Computed values

r2SCAN+rVV10 gives a free-standing (111) film of 5 cation layers cut from monoclinic (P21/c) HfO2 (with 3 HCl taken up on each face per 49 Å² cell) (remark: not checked against measurements) a surface stress along the 7.26 Å cell edge (tensile positive) of -1.12 N/m, a transverse surface stress (90° to the 7.26 Å cell axis, tensile > 0) of -1.94 N/m and a shear surface stress along the 7.26 Å cell edge (absolute value) of 1.04 N/m.